First-principles data

| formula | space group | case | method | remark | result |
|---|---|---|---|---|---|
| reaction Mo(CH2CHCH2)Cp(CO)2* → MoCp(CO)2* + CH2CHCH2* on Mo(110) precovered with 1.7 CH2CHCH2 per nm² | - | 1.75 nm² of surface per periodic cell | optB88-vdW//rev-vdW-DF2 | the same calculation in rev-vdW-DF2 missed its lab check on clean surfaces' barriers | ETS − E(gas-phase reactant) -4.39 eV |
| InGaZnO4 (R3m) doped with tantalum to 7.7×10²⁰ atoms/cm³ (6.25% of the indium sites) | - | host crystal with unmixed Ga and Zn layers at its undoped r2SCAN lattice constants, regularly spaced neutral dopants, without spin-orbit effects | r²SCAN | not checked against measurements | root-mean-square matrix element for electron scattering by dopants, multiplied by the cell volume, at wavevector transfer 0.60 Å⁻¹ and 1.09 eV from the band edge 27 eV Å³ |
| an N dangling bond (backed by three Ga) near the interface of Al2O3 on Al0.25Ga0.75N(0001) | - | 1.0 Å into the Al0.25Ga0.75N from interface 2, the N face, (000-1), of Al0.25Ga0.75N against Al2O3, total charge 0, reaction: N• + H2 → N-H + H | LC-ωPBE | one path at one site in one model; a doubtful saddle; no saddle lies above both ends; not checked against measurements | relative energy of the transition state (zero: separated neutral dangling bond and H2 gas molecule) 0.58 eV |
| an isolated pair of neutral Rb and Pd atoms | - | lowest electronic state found, the interaction energy over the bare nuclei's repulsion | scalar-relativistic r²SCAN | not checked against measurements | screening function at r = 1.3 Å 0.00250; screening function at r = 1.4 Å 0.00169; screening function at r = 1.5 Å 0.00112; screening function at r = 1.6 Å 0.000712; screening function at r = 1.8 Å 0.000234; screening function at r = 2 Å 1.23e-05 |
| gas-phase reaction RuCp2 + SiH(OSiH3)3 → RuHCp + Si(OSiH3)3(cyclo[CHCHCHCHCH]) | - | second reactant: a molecular model of a hydride; surface modeled: silica | ωB97X-D3(BJ) | - | S(TS) − ΣS(isolated starting reactants) at 298 K and 1 bar for step 1 of 2 on the singlet path -178.9 J/(mol K); zero-point energy contribution to the transition-state enthalpy relative to the separated reactants (singlet pathway, step 1 of 2) 1.6 kJ/mol |
| gaseous ZrCl3 | - | name: zirconium trichloride | binary-encounter-Bethe (BEB) theory on Hartree-Fock orbitals with an ωB97M-V threshold | not checked against measurements; Hartree-Fock's electronic state may differ from DFT's | electron-impact total ionization cross section (TICS) at 10 eV 0.213 Å²; electron-impact total ionization cross section (TICS) at 12 eV 0.424 Å²; electron-impact total ionization cross section (TICS) at 15 eV 1.71 Å²; electron-impact total ionization cross section (TICS) at 20 eV 5.14 Å²; electron-impact total ionization cross section (TICS) at 30 eV 9.29 Å²; electron-impact total ionization cross section (TICS) at 50 eV 12.5 Å² |
| In_3 on 2D hexagonal BN (monolayer) | - | lowest-energy non-flat-lying structure | r²SCAN+rVV10 | - | shortest In-In bond length in the cluster 2.91 angstrom; shortest interatomic distance to N in the surface 3.42 angstrom; cluster net charge from Bader analysis 0.06 e; sum of the Hirshfeld spin moments of the cluster atoms 2.7 Bohr magnetons; adhesion energy relative to the free cluster frozen in its supported geometry (positive = bound) 0.36 eV |
| amorphous indium gallium zinc oxide with an atomic ratio of In:Ga:Zn = 1:2:1 | - | In atom (with a share of the trapped electrons; neighbours O at 2.14, 2.21, 2.33 and 2.42 Å; nearest metal Zn at 2.57 Å; 2.78 Å from the defect) at interstitial H (charge -1; as a hydroxyl; nearest metals Ga at 2.5 Å, Ga at 2.6 Å, Zn at 2.6 Å, In at 2.8 Å and Ga at 2.8 Å) | r²SCAN | a learned potential made the glass; it may ionize in a larger cell; metals trap two of the electrons, and in HSE06 such forms are almost never as stable as charge +1 | ns(defect) − ns(no defect) within the same atom's sphere 0.19 |
| Zr3Al | Pm-3m | off-center Cl on Al's site | r²SCAN | - | defect relaxation volume (216-site supercell) 9.9 Å^3; separation between the defect atom and its nearest Zr neighbour 2.61 angstrom; off-centre displacement of the Cl defect atom from its site 1.06 angstrom; Bader net charge of the chlorine atom forming the defect -1.02 e |
| amorphous Al2O3 with 7.2 OH per nm² | - | bis(ethylbenzene)molybdenum adsorbed on a full inhibitor layer of ethanol (bound by EtOH + OH* → C2H5O* + H2O; 5.4 per nm²), 1.11 nm² cell | transition-state theory on HSE06-D3(BJ)//r²SCAN+rVV10 | not checked against measurements; crowded by its periodic images; one patch of a glass that a learned potential made; the slab has a lower form; with estimated vibrations | Arrhenius activation energy Ea,des for desorption of the intact molecule, T = 250 °C 0.67 eV; log10 k_des (k_des in s⁻¹) for desorption of the intact molecule at 150 °C 10.5; log10 k_des (k_des in s⁻¹) for desorption of the intact molecule at 250 °C 12.0; log10 k_des (k_des in s⁻¹) for desorption of the intact molecule at 350 °C 13.0 |
| ordered Hf0.5Zr0.5O2 | Pc, #7 | complex of an O monovacancy and H at an interstitial site, polar orthorhombic phase, Hf and Zr in alternate (001) planes, charge -2, spin 1/2, on the O site with 1 Hf and 2 Zr at a mean 2.11 Å, about C1 symmetry, nucleus: H with 2 Zr at 1.99 to 2.10 Å and 1 Hf at 2.02 Å, part of the defect, 1.99 Å from the atom with the most spin | HSE | - | isotropic hyperfine constant a of the ¹H nucleus -23.8 MHz; electron–nuclear dipolar coupling A_dip of ¹H (A∥ = A_iso + 2A_dip) 8.69 MHz; site spin magnetisation (Voronoi-cell integration) 0.119 electrons; s-orbital spin population in the atom's PAW sphere -0.006 electrons; Np↑ − Np↓ in the atom's PAW sphere 0.003 electrons |
| polar orthorhombic (Pca21) Hf0.5Zr0.5O2 with Mg on 3.12% of the cation sites and compensating vacancies on 1.56% of the O sites | - | (001) film, biaxial strain ε = -2%, one Zr16Hf15MgO63 quasirandom cell, lowest-lying unconstrained +P to −P path found, 32 f.u. | r²SCAN | not checked against measurements; the path passes a structure below both polar states | polarization reversal barrier 29.9 meV per formula unit |
| AuAl2 | Fm-3m, #225 | off-center substitutional O at the Au site | RPBE | not checked against measurements | defect formation energy relative to the lowest-energy O site at the Au-rich limit where a native defect becomes spontaneous 0.91 eV; defect formation energy relative to the lowest-energy O site at the Al-rich limit where a native defect becomes spontaneous 0.00 eV; defect formation energy relative to the lowest-energy O site, with chemical potentials halfway between their extremes 0.14 eV |
| the gas-phase dissociative ionization e⁻ + SiMe3(OPh) → SiMe3 + OPh⁺ + 2 e⁻ | - | - | r²SCAN-D4//ωB97X-D3(BJ) | not checked against measurements | 0 K thermochemical limit for the reaction 12.80 eV |
| δ-ZnCl2 (100) slab | - | reaction Zn(CH3CN)* + 2 Cl* → Zn vacancy + ZnCl2(CH3CN)(g) at a top Zn atom (originally bonded to 4 Cl), simulation cell with a 1.82 nm² cross-section parallel to the surface | RPBE//r²SCAN+rVV10 | not checked against measurements | desorption energy of the volatile etch product 0.74 eV |
| wurtzite GaN | P63mc | vacancy of Ga next to interstitial H, charge +1, spin 3/2, about Cs symmetry, nucleus: Ga with 4 N at 1.93 to 1.95 Å, 1.94 Å from the atom with the most spin | r²SCAN on HSE06 geometries | a state with opposed spins is lower; the ground state is unsure | nuclear quadrupole coupling constant (NQCC) of gallium-69 12.2 MHz; site spin magnetisation (Voronoi-cell integration) -0.007 electrons |
| the gas-phase dissociative electron attachment e⁻ + CClBr2I → CBr2I + Cl⁻ | - | - | ωB97M-V//ωB97X-D3(BJ) | not checked against measurements | 0 K thermochemical limit for the reaction -0.67 eV |
| SiBr2Cl surface species on ScSi(010) with Sc and Si in the topmost layer (axis lengths c < a < b) | - | - | optB88-vdW//rev-vdW-DF2 | the same calculation in rev-vdW-DF2 missed its lab check; the program warned about an electronic state; some starts fell apart, so it may be short-lived | formation energy referenced to gas-phase HCl, SiH4, HBr and H2 -5.11 eV |
| 4H-SiC | - | Mn incorporated on the Si sublattice, 4H polytype, quasi-cubic Si site, q = +1, spin moment 2 μB, without phonon-carrier scattering, isotropic average | PBEsol (partly with r²SCAN force constants) + T-matrix and Boltzmann transport | the same calculation in r2SCAN missed its lab check on dopants that give free carriers; the defect's scattering is probably a little low; leaves out scattering by the defect's spin or reorientation; from a small supercell, whose images affect the defect strongly | defect concentration for a 10% reduction in lattice thermal conductivity at 300 K 6.7e+18 per cm³; defect concentration for a 50% reduction in lattice thermal conductivity at 300 K 1.2e+20 per cm³ |
| amorphous In-Zn oxide (In:Zn = 1:3) | - | O atom (neighbours Zn at 1.90 Å (which has 4 O), Zn at 1.92 Å (4 O), Zn at 2.01 Å (4 O), In at 2.36 Å (6 O); H at 2.27 Å; 2.27 Å from the defect) at interstitial H (charge -1; as H on metal; nearest metals Zn at 1.6 Å, Zn at 1.7 Å, In at 2.7 Å, Zn at 2.7 Å and In at 2.8 Å) | LAK ΔSCF on r²SCAN geometries | not checked against measurements; a learned potential made the glass; usually not the lowest form at this charge; without the cell's charged background, about 0.2 eV higher per unit of positive charge | XPS chemical shift ΔEb of the O 1s level relative to its mean in the defect-free film -0.24 eV |
| Ge dangling bond back-bonded to three Ge atoms near the GeO2/Ge(001) interface | - | 1.5 Å into the Ge from interface 2, total charge +1, reaction: Ge-H + H on an anion → bare Ge + H2 | HISS | one path at one site in one model; the reactants have a lower arrangement; not checked against measurements | energy of the reaction's starting structure, taking an isolated uncharged dangling bond plus free H2 plus a hole at the germanium valence-band top as zero -0.52 eV |
| bare, unpassivated (101) surface of the anatase polymorph of TiO2 | - | surface Ti atom (bonded to 5 O, and to N of the adsorbate; 0.8 Å below the adsorbate-free surface's top heavy atom; one of 2 alike) beside the adsorbed product of the step Hf(NMe2)4 → Hf(NMe2)3* + NMe2*, adsorbed at an areal density of 0.86/nm² | HSE06 ΔSCF on r²SCAN+rVV10 geometries | its lab check passed, but had no case like this; its calibration, in a metal, may not carry over; the product may have lower forms; less sure, as electrons probably drifted into a level that the hole pulls down; less sure for a transition metal in a compound | Ti 2p3/2 binding energy (referenced to the vacuum level of the adsorbate-free surface, calibrated to one measured line) 463.39 eV |
| YAG (Y3Al5O12) | - | Ti incorporated on the Al sublattice, at the 16a Wyckoff position with 6 O nearest neighbours, average distance 1.92 Å | DD-RSH-CAM | this method missed its lab check on levels | E_ZPL (hole capture, initial charge 0) 4.97 eV; lattice reorganization energy λ (h⁺ capture, initial q = 0) 1.26 eV; mean phonon energy of the q → q + 1 hole-capture transition with q = 0 82 meV; lower bound on the Huang–Rhys factor S for hole capture in charge state 0 15.3; classical barrier ΔEb for non-radiative hole capture in the 0 charge state 2.73 eV; free-to-bound emission peak (radiative hole capture, initial q = 0) 3.71 eV |
| the aqueous half-reaction [Sn(H2O)6]⁴⁺ + 2 e⁻ ⇌ [Sn(H2O)5]²⁺ + H2O | - | - | r²SCAN-D4/SMD//B3LYP-D4 with no outer waters and a literature proton hydration energy | the same calculation in ωB97M-V/SMD missed its lab check; the method's mean absolute error on like measurements is 0.26 V | E°_red (vs. SHE) 1.32 V |
| Cu | Fm-3m, #225 | interstitial-substitutional C-P pair (P on the Cu site), supercell with 108 lattice sites | PBEsol on rescaled r²SCAN geometries | not checked against measurements; only an order of magnitude, with no vibrational entropy | equilibrium log₁₀[c_pair/(c1 c2)] in dilute solution at 100 °C (c1 and c2 for unpaired atoms, all concentrations per host atom) 4.4; equilibrium log₁₀[c_pair/(c1 c2)] in dilute solution at 400 °C (c1 and c2 for unpaired atoms, all concentrations per host atom) 2.8 |
| thiophene adsorbed on TiN(111), with a full layer of O in the places of the next N | - | coverage 1.08 per nm², intact | rev-vdW-DF2 | not checked against measurements; an idealized termination | adsorption energy, defined as E(adsorbate/surface) − E(surface) − E(free adsorbate) -0.41 eV |
| self-trapped holes (a peroxide at charge +2) in amorphous In-Ga-Zn oxide (In:Ga:Zn = 2:1:3) | - | on atoms within a few Å of an O site at the top of the valence band, originally bonded to Zn at 1.88 Å, Zn at 1.91 Å, Zn at 1.93 Å, Zn at 1.99 Å, Fermi level at the conduction band minimum, against the perfect film | HSE06 (relaxed in HSE06) | a learned potential made the glass; not checked against measurements, and a related check on crystals missed; one site in one model | E^f (q = +2) 2.68 eV |
| the gas-phase dissociation GeMe3(StBu)⁻ → GeMe2(StBu)⁻ + CH3 | - | - | ωB97M-V//ωB97X-D3(BJ) | not checked against measurements; the ion is at best metastable | fragmentation energy at 0 K 0.86 eV |
| gas-phase oxidative addition MoCp(CO)(NO) + CH4 → MoH(CH3)Cp(CO)(NO) | - | - | PW6B95-D3(BJ)//ωB97X-D3(BJ) (ωB97X-V for some structures) | the same calculation in ωB97M-V missed its lab check on transition metals' reaction enthalpies | enthalpy change from reactants to products at 298 K -25.0 kJ/mol |
| monoclinic HfO2(001) on amorphous SiO2 | - | O atom (bonded to 1 H at 0.96 Å, 1 Si at 1.83 Å and 1 Hf at 2.19 Å; bonded to the added H; 0.7 Å into the amorphous SiO2 from the interface) at interstitial H (charge +1; 1.5 Å into the amorphous SiO2 from the interface) in a stack | HSE | one small model of the interface | IAO-derived net atomic charge q(O) in the ground state -0.78 e |
| gas-phase dissociative electron attachment e⁻ + MoO(NMe2)2 → MoO(NMe2) + NMe2⁻ | - | - | r²SCAN-D4//ωB97X-D3(BJ) | not checked against measurements | 0 K thermochemical limit for the reaction 2.64 eV |
| bare bixbyite In2O3(111) | - | reaction In* + 3 HCl(g) + 2 CO(g) → In vacancy holding 3 H + InCl3(CO)2(g) at a top In atom (originally bonded to 5 O), 1.78 nm² cell | rev-vdW-DF2//r²SCAN+rVV10 | not checked against measurements | ΔE_overall per atom removed -1.82 eV |